DFT results

bare W(110) surface, (cyclopentadienyl)tris(dimethylamido)hafnium adsorbed on a full inhibitor layer of butanethiol (bound by BuSH → C4H9* + S* + ½ H2; 2.7 per nm²), less one molecule per cell,, slab cell with a surface area of 1.48 nm² by rev-vdW-DF2//r2SCAN+rVV10 (remark: not checked against measurements) → adsorption energy of the intact molecule, negative when bound -1.12 eV
bare Ru(0001) surface, isopropoxodimethylaluminium adsorbed on a full inhibitor layer of acetic acid (bound by AcOH → C2H3O2* + ½ H2; 7.6 per nm²), less one molecule per cell,, slab cell with a surface area of 1.57 nm² by r2SCAN+rVV10 (remark: not checked against measurements; the inhibitors move aside, over an unknown barrier) → adsorption energy of the intact molecule, negative when bound -1.17 eV
non-crystalline SiO2 with 4.1 surface OH groups per square nanometer, MoO2Cl2 adsorbed on a full inhibitor layer of acetylacetone (enol) (bound by Hacac → C5H7O2* + H*; 0.7 per nm²), slab cell with a surface area of 1.45 nm² by rev-vdW-DF2//r2SCAN+rVV10 (remark: not checked against measurements; one patch of a glass that a learned potential made; the slab has a lower form) → adsorption energy of the intact molecule, negative when bound -0.81 eV
bare Mo(110) surface, MoOF4 adsorbed on a full inhibitor layer of acetylacetone (enol) (bound by Hacac → C5H7O2* + ½ H2; 3.3 per nm²), slab cell with a surface area of 1.54 nm² by rev-vdW-DF2//r2SCAN+rVV10 (remark: not checked against measurements; the adsorbed precursor is ionized, so this holds only at about one per cell) → adsorption energy of the intact molecule, negative when bound -1.09 eV
β-Si3N4(0001) with 6.0 × 10¹⁴ cm⁻² OH and 6.0 × 10¹⁴ cm⁻² NH, MoO2Cl2 adsorbed on a full inhibitor layer of bis(dimethylamino)dimethylsilane (bound by SiMe2(NMe2)2 + H* → SiC4H12N* + C2H7N; 2.0 per nm²), slab cell with a surface area of 1.50 nm² by optB88-vdW//r2SCAN+rVV10 (remark: not checked against measurements; the slab has a lower form) → adsorption energy of the intact molecule, negative when bound -0.67 eV
amorphous Al2O3 with 7.2 OH per nm², MoO2Cl2 adsorbed on a full inhibitor layer of (dimethylamino)trimethylsilane (bound by SiMe3(NMe2) + H* → SiC3H9* + C2H7N; 2.7 per nm²), 1.11 nm² cell by rev-vdW-DF2//r2SCAN+rVV10 (remark: not checked against measurements; one patch of a glass that a learned potential made; the slab has a lower form) → adsorption energy of the intact molecule, negative when bound -0.51 eV
non-crystalline HfO2 with 6.7 surface OH groups per square nanometer, ZrCl4 adsorbed, slab cell with a surface area of 1.19 nm² by optB88-vdW//r2SCAN+rVV10 (remark: not checked against measurements; includes a surface proton's move; one patch of a glass that a learned potential made) → adsorption energy of the intact molecule, negative when bound -2.45 eV
bare Cu(111) surface, tricarbonyl(trimethylenemethane)ruthenium adsorbed on a full inhibitor layer of diethyl sulfide (bound by Et2S → C4H9S* + ½ H2; 2.7 per nm²), less one molecule per cell,, slab cell with a surface area of 1.48 nm² by optB88-vdW//r2SCAN+rVV10 (remark: not checked against measurements; the inhibitors move aside, over an unknown barrier) → adsorption energy of the intact molecule, negative when bound -0.27 eV